Calculated properties

Formula; Symmetry; Case; Functional; Remark; Work function [eV]
rhombohedral ScHfP2; R-3m; (10-10) slab, 6.4 Å slab; DFT (PBEsol); -; 4.00
tetragonal Au2PdSn; I-4m2; (1 0 0) slab, 4.1 Å slab; DFT (r2SCAN); doubtful; 4.58
orthorhombic Ca2MgNi2; Immm; (1 0 0) slab, 6.2 Å slab; DFT (r2SCAN); -; 3.28
Zr5NbC5; C2/m; (100) surface, 9.8 Å film; r2SCAN+SOC; -; 3.26
rhombohedral Rh3Cu; R-3m; (11-20) slab, 6.7 Å slab; hybrid DFT (HSE06); -; 4.59
hexagonal NaFeH3; P6_3/mmc; (11-20) slab, 7.5 Å slab; DFT (r2SCAN); -; 3.35
tetragonal CaLaCo4Ge4; P4/mmm; (1 0 1) slab, 14.8 Å slab; r2SCAN-L; -; 4.30
orthorhombic Ca2Ni; Pnma; (0 1 0) slab, 7.9 Å slab; DFT (PBEsol); -; 2.81
fluorite-type platinum dialuminide; Fm-3m; (3 1 1) slab, 7.1 Å slab; r2SCAN+SOC; -; 4.51
tetragonal BaGaSbF; P4/nmm; (1 0 0) slab, 7.2 Å slab; r2SCAN+D3(BJ)-ATM+SOC; doubtful; 3.04
ZrTe2; C2/m; (110) surface, 10.7 Å film; HISS; -; 4.56
trigonal RhCu3Al6; P3m1; (11-20) slab, 8.3 Å slab; r2SCAN+D3(BJ); -; 4.70
trigonal FeCo5; P-3m1; (10-10) slab, 6.8 Å slab; DFT (r2SCAN); doubtful: the cells may differ in a second way, such as a distortion that only some of them made, so their differences needn't come from the stated change; 4.71
monoclinic Zr2TaSnSe8; Pm; 2D sheet, number of layers: 2; HISS; -; 5.52
orthorhombic Sc3Se2S; Immm; (1 0 0) slab, 3.7 Å slab; N12; -; 3.05
monoclinic In6GaSn2; C2/m; (1 0 0) slab, 12.4 Å slab; hybrid DFT (HSE06); -; 4.09
VNiGa; P63/mmc; (10-10) surface, 10.7 Å film; r2SCAN+SOC; -; 5.12
trigonal V2CS2; P-3m1; 2D sheet, number of layers: 3; rVV10; -; 5.69
monoclinic TiAl6; C2/m; (1 0 0) slab, 9.5 Å slab; hybrid DFT (HSE06); -; 3.94
Ta10W; C2/m; (001) surface, 18.5 Å film; r2SCAN+D3(BJ)-ATM; -; 3.91
orthorhombic Ru3Ir; Imm2; (1 0 0) slab, 8.1 Å slab; DFT (LDA); -; 4.56
TaW2Mo; -; slab model of the (010) surface, ~11 Å thick, indexed on the ordered crystal's axes, outermost Mo replaced by Nb; DFT (PBEsol); -; 4.78
RhPt4; -; slab model of the (110) surface, slab thickness ca. 9 Å, Miller indices {210} in the underlying cubic lattice, Pd substitution at the outermost Pt positions; HLE17; -; 5.62
tetragonal Hf5Fe4Cu; P4/mmm; (1 0 1) slab, 12.1 Å slab; DFT (PBEsol); -; 4.00